compound  space group  theory  result
GeSi  C2/m  r²SCAN shifted to the HSE06 gap  calculated optical absorption onset relative to Eg 0.43 eV; threshold energy for direct absorption of 10 per micrometer 2.33 eV; optical absorption coefficient for vertical transitions at a wavelength of 589 nm 3.6 per μm; photovoltaic efficiency limit of a 0.5 μm film from direct optical transitions 20.3 %
As2Ba2Sr  No. 14  r²SCAN+rVV10 shifted to the HSE06 gap  calculated optical absorption onset relative to Eg 0.07 eV; threshold energy for direct absorption of 10 per micrometer 2.27 eV; optical absorption coefficient for vertical transitions at a wavelength of 589 nm 5.4 per μm; photovoltaic efficiency limit of a 0.5 μm film from direct optical transitions 22.4 %
Br2I2K2Ni  No. 69  r²SCAN+U+rVV10 shifted to the HSE06 gap  calculated optical absorption onset relative to Eg 0.43 eV; threshold energy for direct absorption of 10 per micrometer 3.15 eV; optical absorption coefficient for vertical transitions at a wavelength of 589 nm 0.00 per μm; photovoltaic efficiency limit of a 0.5 μm film from direct optical transitions 8.8 %
K3LiS8Zr3  No. 166  r²SCAN shifted to the HSE06 gap  calculated optical absorption onset relative to Eg 0.12 eV; threshold energy for direct absorption of 10 per micrometer 3.03 eV; optical absorption coefficient for vertical transitions at a wavelength of 589 nm 7.1 per μm; photovoltaic efficiency limit of a 0.5 μm film from direct optical transitions 22.4 %
BiNaNiO4  No. 74  r²SCAN+U shifted to the HSE06 gap  calculated optical absorption onset relative to Eg 1.20 eV; threshold energy for direct absorption of 10 per micrometer 3.36 eV; optical absorption coefficient for vertical transitions at a wavelength of 589 nm 0.063 per μm; photovoltaic efficiency limit of a 0.5 μm film from direct optical transitions 5.4 %
PbRb2Se4Sn2  No. 12  r²SCAN+rVV10 shifted to the HSE06 gap  calculated optical absorption onset relative to Eg 0.11 eV; threshold energy for direct absorption of 10 per micrometer 1.90 eV
BiISe2Sr4  No. 10  r²SCAN+rVV10 shifted to the HSE06 gap  calculated optical absorption onset relative to Eg 0.08 eV; threshold energy for direct absorption of 10 per micrometer 2.26 eV; optical absorption coefficient for vertical transitions at a wavelength of 589 nm 7.3 per μm; photovoltaic efficiency limit of a 0.5 μm film from direct optical transitions 16.5 %
Cs2Sc2PaTe6  C2/m  r²SCAN+rVV10 shifted to the HSE06 gap  calculated optical absorption onset relative to Eg 0.38 eV; threshold energy for direct absorption of 10 per micrometer 3.45 eV; optical absorption coefficient for vertical transitions at a wavelength of 589 nm 1.6 per μm; photovoltaic efficiency limit of a 0.5 μm film from direct optical transitions 11.7 %